| crystal | system | method | remark | result |
|---|---|---|---|---|
| isolated Ne⁰–Cs⁰ atom pair | lowest electronic state found, relative to the separate atoms | scalar-relativistic Hartree-Fock | not checked against measurements | interatomic potential at 3.25 Å 0.099 eV |
| fully passivated Si(100)-2×1 with one OH on each dimer atom along one side of the row and one H on each along the other | band of the Hf-O stretch of O bonded to Hf and Si (mixed with the motion of the slab's own bonds; Si-O stretch of O bonded to Hf and Si; one mode per cell) at the reacting site after the step O-H* + HfCl4 → O-HfCl3* + HCl, 1.2 nm² cell | PBEsol | the product may have lower forms; less sure, as it couples to atoms that were held | harmonic vibrational frequency 471 cm^-1 |
| wurtzite GaN doped with 33.3% Sc on the cation sites | (0001) film at -2% biaxial strain, one quasi-random Ga32Sc16N48 cell, uniform polarization reversal through the layered hexagonal structure | r2SCAN | the same calculation in r2SCAN+rVV10 missed its lab check; real films switch at far lower fields | intrinsic coercive field from the maximum slope of the switching path, forward 33.8 MV/cm; backward intrinsic coercive field (maximum-slope estimate from the switching path) 33.7 MV/cm |
| amorphous SiO₂ surface with an OH density of 4.1 nm⁻² | reaction [C2H3O2]* + Ru(PhEt)(Et-chd) → [C2H3O2]Ru(PhEt)* + Et-chd (Ru(PhEt)(Et-chd) = (1-ethyl-1,4-cyclohexadiene)(ethylbenzene)ruthenium) at a full inhibitor layer of acetic acid (bound by AcOH + OH* → C2H3O2* + H2O; 3.4 per nm²), 1.45 nm² cell, gas at 10 Pa | transition-state theory on optB88-vdW//r2SCAN+rVV10 | not checked against measurements; from a constrained structure, not a true saddle; one patch of a glass that a learned potential made; the products lie above the transition state; the slab has a lower form; with estimated vibrations | Arrhenius activation energy of the reaction from the adsorbed state at 250 °C 2.23 eV; log10 k_fwd (k_fwd in s⁻¹, adsorbed reactant) at 250 °C -8.5; log10 of the reactive sticking coefficient at 250 °C -18.9 |